Computed values

| compound | symmetry | case | method | remark | result |
|---|---|---|---|---|---|
| wurtzite BeSe | - | -1.5% equibiaxial strain in (0001) | PBE | - | strain-induced change in total energy 6.776 meV atom⁻¹; direction-averaged in-plane stress σ_ip (positive for tension) -4.054 GPa |
| Hf3AlN | Cmcm | +2.25% biaxial strain in the (001) plane | PET-OMat-S (machine-learned potential) | - | strain-induced change in total energy 14.12 meV atom⁻¹; direction-averaged in-plane stress σ_ip (positive for tension) 5.578 GPa |
| cubic CaF2 | - | uniaxial strain ∥ [110]: +1.5% | rSCAN | - | strain-induced change in total energy 0.782 meV atom⁻¹; axial stress under uniaxial loading (tensile positive) 1.598 GPa |
| AlBNP | #187 | uniaxial strain ∥ [11-20]: +3% | PET-OMat-S+D3(BJ) (machine-learned potential) | - | strain-induced change in total energy 13.67 meV atom⁻¹; axial stress under uniaxial loading (tensile positive) 10.21 GPa |
| In4O4SeS | #187 | +0.5% equibiaxial strain in (0001) | AM05 | - | strain-induced change in total energy 0.428 meV atom⁻¹; direction-averaged in-plane stress σ_ip (positive for tension) 0.919 GPa |
| PtK2C2 | #164 | +2% equibiaxial strain in (0001) | PBE0 | doubtful: it includes the strain energy of another functional's geometry | strain-induced change in total energy 3.321 meV atom⁻¹ |
| SnCdAu10 | #5 | +1.5% equibiaxial strain in (001) | SevenNet-l3i5 (machine-learned potential) | - | strain-induced change in total energy 1.560 meV atom⁻¹; direction-averaged in-plane stress σ_ip (positive for tension) 0.907 GPa |
| cubic Hf3N4 | - | +2% equibiaxial strain in (111) | PET-MAD-S 1.6 (machine-learned potential) | - | strain-induced change in total energy 6.344 meV atom⁻¹; direction-averaged in-plane stress σ_ip (positive for tension) 4.138 GPa |
| PtRb2Cl4 | #123 | uniaxial strain ∥ [110]: +1% | MACE-MPA-0+D3(BJ) (machine-learned potential) | - | strain-induced change in total energy 0.168 meV atom⁻¹; axial stress under uniaxial loading (tensile positive) 0.168 GPa |
| Rh3NdC | #221 | -1.5% equibiaxial strain in (001) | revPBE | - | strain-induced change in total energy 5.764 meV atom⁻¹; direction-averaged in-plane stress σ_ip (positive for tension) -4.097 GPa |
| CoAgCaAs2 | #119 | -1% equibiaxial strain in (001) | SevenNet-l3i5 (machine-learned potential) | - | strain-induced change in total energy 0.931 meV atom⁻¹; direction-averaged in-plane stress σ_ip (positive for tension) -0.794 GPa |
| YAlO3 | Imma | -0.75% uniaxial strain along [100] | PET-OMAD-S (machine-learned potential) | - | strain-induced change in total energy 0.586 meV atom⁻¹; axial stress under uniaxial loading (tensile positive) -2.496 GPa |